Computed values

Al₄P₂AsSb(112̄0) (R3m) (8.1 Å thick) was studied in DFT (PBE), where its electron affinity (EA) equals 4.22 eV. ThOSe(100) (P4/nmm) (10.0 Å thick) was studied in hybrid DFT (HSE06), where its electron affinity (EA) equals 2.45 eV. SrMgSeTe(112̄0) (R3m) (6.5 Å thick) was studied in AM05, where its electron affinity (EA) equals 2.00 eV. B₂NP(112̄0) (R3m) (7.2 Å thick) was studied in PW91, where its electron affinity (EA) equals 4.75 eV. Within WC, the (11-20) surface of NaBiS2 (R-3m) (6.0 Å film) is found to have an electron affinity (EA) of 4.00 eV. Within PBE+D3(BJ), a sheet of Bi₂SSeTe (R3m) (2-layer) (remark: doubtful) is found to have an electron affinity (EA) of 5.29 eV. ordered Cd₀.₅Hg₀.₅Te(112̄0) (R3m) (9.2 Å thick) was studied in DFT (PBE), where its electron affinity (EA) equals 4.06 eV. Within DFT (PBE), ordered Si₀.₅Ge₀.₅(112̄0) (R3m) (13.9 Å film with H-terminated surfaces) is found to have an electron affinity (EA) of 3.67 eV. ordered Zr₀.₅Ti₀.₅O₂(110) (C2/m) (3.6 Å thick) was studied in PW91, where its electron affinity (EA) equals 3.70 eV. A sheet of WMoS4 (Pm) (1 layer) was studied in PBE+D3(BJ), where its electron affinity (EA) equals 4.03 eV. chalcopyrite AgGaS₂(110) (4.1 Å thick) was studied in PBE0@PBE, where its electron affinity (EA) equals 3.12 eV. Within DFT (PBEsol), the (010) surface of ScIn2AlN4 (Cm) (3.4 Å film) is found to have an electron affinity (EA) of 3.05 eV. Te₂GeO₆(010) (P2₁/c) (13.8 Å thick) was studied in PBE+D3, where its electron affinity (EA) equals 4.01 eV. As measured, HfO2 (phase not stated) has an electron affinity of 2.7 eV. Within DFT (PBEsol), the (001) surface of rutile HfO2 (P42/mnm) (9.6 Å film) is found to have an electron affinity (EA) of 2.07 eV. NaNO₂(010) (Imm2) (5.4 Å thick) was studied in LAK, where its electron affinity (EA) equals 3.79 eV. rock-salt MgS(110) (Fm3̄m) (5.5 Å thick) was studied in HSE06@PBE, where its electron affinity (EA) equals 3.60 eV. Within DFT (LDA), a sheet of WMoS₃Se (Cm) (2-layer) (remark: doubtful) is found to have an electron affinity (EA) of 3.94 eV. A sheet of Ge₃Si₃P₄As₂ (Cm) (2-layer) was studied in HSE06@PBE (remark: doubtful), where its electron affinity (EA) equals 3.62 eV. Within DFT (PBE), a sheet of WSSe (Imm2) (1L) is found to have an electron affinity (EA) of 3.63 eV. Within DFT (PBEsol), the (11-20) surface of CuAgBr2 (R3m) (8.1 Å film) is found to have an electron affinity (EA) of 4.31 eV. Measurements on CdTe (F-43m) find an electron affinity of 4.5 eV (300 K). cinnabar CdTe(101̄0) (P3₁21) (9.1 Å thick) was studied in DFT (PBEsol), where its electron affinity (EA) equals 4.41 eV. Within PBE+D3(BJ), a sheet of ordered Cd₀.₅Zn₀.₅Cl₂ (C2/m) (2-layer) is found to have an electron affinity (EA) of 3.93 eV. In experiments on ZnSe (F-43m), the electron affinity is 4.09 eV (300 K). The (11-20) surface of wurtzite ZnSe (P63mc) (8.1 Å film) was studied in HSE06+D3(BJ), where its electron affinity (EA) equals 3.26 eV. The (100) surface of InGa2Sb3 (I-4m2) (4.4 Å film) was studied in hybrid DFT (HSE06), where its electron affinity (EA) equals 3.79 eV. Within PBE0@PBE, zircon-type HfSiO₄(110) (4.6 Å thick) is found to have an electron affinity (EA) of 2.95 eV. When SnSe2 (P-3m1) is measured, the electron affinity is 5.18 eV (n-type). A sheet of 4H-SnSe2 (P63mc) (1 layer) was studied in HSE06@PBE, where its electron affinity (EA) equals 5.02 eV. Within DFT (PBEsol), ordered AlAs₀.₅Sb₀.₅(112̄0) (P3m1) (8.4 Å thick) is found to have an electron affinity (EA) of 3.90 eV. Within DFT (LDA), the (001) surface of AlSc2N3 (I4/mmm) (6.5 Å film) is found to have an electron affinity (EA) of 2.68 eV. Within DFT (LDA), HfGeO₄(001) (I4₁/a) (5.2 Å thick) is found to have an electron affinity (EA) of 4.27 eV. Within DFT (LDA), a sheet of NbS₂Cl₂ (C2/m) (2-layer) is found to have an electron affinity (EA) of 4.30 eV. ordered Hf₀.₅Zr₀.₅O₂(100) (Pmmn) (7.1 Å thick) was studied in HSE06@PBE, where its electron affinity (EA) equals 1.60 eV. MgHgSeTe(112̄0) (R3m) (6.7 Å thick) was studied in DFT (PBE), where its electron affinity (EA) equals 3.69 eV.